Computed values

We ran DFT-r2SCAN on rhombohedral CdGaPS (R3m) and found that its average QTAIM charge of Cd is 0.82 e, its average QTAIM charge of Ga is 1.01 e, its average QTAIM charge of P is -0.89 e and its average QTAIM charge of S is -0.95 e. We ran r2SCAN+U on monoclinic Pb₂V₅O₁₂ (P2/c) and found that its average QTAIM charge of Pb is 1.50 e, its average QTAIM charge of V is 2.10 e and its average QTAIM charge of O is -1.13 e. We ran r2SCAN+U on Na2NiGaO4 (P2/m) and found that its average QTAIM charge of Na is 0.86 e, its average QTAIM charge of Ni is 1.42 e, its average QTAIM charge of Ga is 1.95 e and its average QTAIM charge of O is -1.27 e. We ran DFT-r2SCAN on tetragonal La₄TiN₅ (I4) and found that its average QTAIM charge of La is 1.72 e, its average QTAIM charge of Ti is 1.93 e and its average QTAIM charge of N is -1.76 e. We ran DFT-r2SCAN on monoclinic Ag₂In₈Ga (C2/m) and found that its average QTAIM charge of Ag is -0.36 e, its average QTAIM charge of In is 0.13 e and its average QTAIM charge of Ga is -0.30 e. We ran DFT-r2SCAN on triclinic TaNi₇Pt₄ (P1̄) and found that its average QTAIM charge of Ta is 1.57 e, its average QTAIM charge of Ni is 0.14 e and its average QTAIM charge of Pt is -0.63 e. When rhombohedral Sr₅Ga₉ (R3̄m) is calculated with DFT-r2SCAN, the average QTAIM charge of Sr is 1.27 e and the average QTAIM charge of Ga is -0.70 e. When tetragonal Ti₃VMn₂ (P4/mmm) is calculated with DFT-r2SCAN, the average QTAIM charge of Ti is 0.93 e, the average QTAIM charge of V is -0.62 e and the average QTAIM charge of Mn is -1.09 e. We ran DFT-r2SCAN on tetragonal Ba₂Ag₃In₄Sn (P4̄m2) and found that its average QTAIM charge of Ba is 1.27 e, its average QTAIM charge of Ag is -0.62 e, its average QTAIM charge of In is -0.07 e and its average QTAIM charge of Sn is -0.38 e. When monoclinic Tl₃Pm₂ErTe₆ (C2/m) is calculated with r2SCAN+rVV10, the average QTAIM charge of Tl is 0.50 e, the average QTAIM charge of Pm is 1.74 e, the average QTAIM charge of Er is 1.78 e and the average QTAIM charge of Te is -1.13 e. We ran DFT-r2SCAN on monoclinic Ti₇Bi₃ (C2/m) and found that its average QTAIM charge of Ti is 0.64 e and its average QTAIM charge of Bi is -1.49 e. We ran DFT-r2SCAN on orthorhombic Mg₆Pt₂In (Immm) and found that its average QTAIM charge of Mg is 1.45 e, its average QTAIM charge of Pt is -3.25 e and its average QTAIM charge of In is -2.19 e. When C32H16GeI4N8 (P-1) is calculated with r2SCAN+rVV10, the average QTAIM charge of Ge is 2.02 e, the average QTAIM charge of C is 0.27 e, the average QTAIM charge of N is -1.35 e, the average QTAIM charge of H is 0.08 e and the average QTAIM charge of I is -0.25 e. When Y2IrGeSi (C2/m) is calculated with DFT-r2SCAN, the average QTAIM charge of Y is 1.60 e, the average QTAIM charge of Ir is -1.82 e, the average QTAIM charge of Ge is -1.50 e and the average QTAIM charge of Si is 0.11 e. We ran DFT-r2SCAN on YMgAuGa (F-43m) and found that its average QTAIM charge of Y is 1.62 e, its average QTAIM charge of Mg is 1.56 e, its average QTAIM charge of Au is -1.94 e and its average QTAIM charge of Ga is -1.24 e. We ran DFT-r2SCAN on orthorhombic LaAu₂Zn (Cmcm) and found that its average QTAIM charge of La is 1.65 e, its average QTAIM charge of Au is -0.93 e and its average QTAIM charge of Zn is 0.22 e. When cubic K₄CdNp₃O₁₂ (Im3̄m) is calculated with r2SCAN+U, the average QTAIM charge of K is 0.86 e, the average QTAIM charge of Cd is 1.40 e, the average QTAIM charge of Np is 2.83 e and the average QTAIM charge of O is -1.11 e. We ran DFT-r2SCAN on trigonal CdGaIO₆ (P3̄1c) and found that its average QTAIM charge of Cd is 1.46 e, its average QTAIM charge of Ga is 2.03 e, its average QTAIM charge of I is 3.64 e and its average QTAIM charge of O is -1.19 e. When tetragonal LaAg₂GeSi (I4mm) is calculated with DFT-r2SCAN, the average QTAIM charge of La is 1.56 e, the average QTAIM charge of Ag is -0.31 e, the average QTAIM charge of Ge is -0.66 e and the average QTAIM charge of Si is -0.29 e. We ran r2SCAN+rVV10 on monoclinic K₂MgBr₆ (C2/m) and found that its average QTAIM charge of K is 0.85 e, its average QTAIM charge of Mg is 1.71 e and its average QTAIM charge of Br is -0.57 e. When orthorhombic MgIrSi (Pnma) is calculated with DFT-r2SCAN, the average QTAIM charge of Mg is 1.64 e, the average QTAIM charge of Ir is -2.34 e and the average QTAIM charge of Si is 0.70 e. We ran r2SCAN+rVV10 on monoclinic C₇H₂ClF₃O₂ (P2₁/c) and found that its average QTAIM charge of C is 0.54 e, its average QTAIM charge of H is 0.40 e, its average QTAIM charge of O is -1.22 e, its average QTAIM charge of Cl is -0.15 e and its average QTAIM charge of F is -0.67 e. When orthorhombic YRuAl (Pnma) is calculated with DFT-r2SCAN, the average QTAIM charge of Y is 1.58 e, the average QTAIM charge of Ru is -2.81 e and the average QTAIM charge of Al is 1.23 e. We ran DFT-r2SCAN on tetragonal HfMoSn₄ (I4/mcm) and found that its average QTAIM charge of Hf is 1.33 e, its average QTAIM charge of Mo is -0.13 e and its average QTAIM charge of Sn is -0.30 e. When triclinic Ag₂Cr₃TaS₈ (P1) is calculated with DFT-r2SCAN, the average QTAIM charge of Ag is 0.45 e, the average QTAIM charge of Cr is 1.40 e, the average QTAIM charge of Ta is 2.21 e and the average QTAIM charge of S is -0.91 e. We ran r2SCAN+rVV10 on triclinic CsHS₆ (P1̄) and found that its average QTAIM charge of Cs is 0.84 e, its average QTAIM charge of H is 0.18 e and its average QTAIM charge of S is -0.17 e. When Y3Fe4Ge4 (C2/m) is calculated with DFT-r2SCAN, the average QTAIM charge of Y is 1.63 e, the average QTAIM charge of Fe is -0.02 e and the average QTAIM charge of Ge is -1.20 e. When monoclinic C₆H₅N₅ (Cc) is calculated with r2SCAN+rVV10, the average QTAIM charge of C is 0.34 e, the average QTAIM charge of H is 0.22 e and the average QTAIM charge of N is -0.63 e. When hexagonal Ho₃Co₁₁B₄ (P6/mmm) is calculated with DFT-r2SCAN, the average QTAIM charge of Ho is 1.54 e, the average QTAIM charge of Co is -0.24 e and the average QTAIM charge of B is -0.50 e. When NaP (P212121) is calculated with DFT-r2SCAN, the average QTAIM charge of Na is 0.83 e and the average QTAIM charge of P is -0.83 e. We ran r2SCAN+U on NaFe(SeO4)2 (C2/m) and found that its average QTAIM charge of Na is 0.91 e, its average QTAIM charge of Fe is 2.04 e, its average QTAIM charge of Se is 3.00 e and its average QTAIM charge of O is -1.12 e. We ran DFT-r2SCAN on CaRhIrGa2 (I-4m2) and found that its average QTAIM charge of Ca is 1.46 e, its average QTAIM charge of Rh is -0.71 e, its average QTAIM charge of Ir is -1.14 e and its average QTAIM charge of Ga is 0.19 e.